| Compound | Method | Spacing [Å] |
|---|---|---|
| Ru(0001)/BeAl2O4(100) | r2SCAN+rVV10 | 2.06 |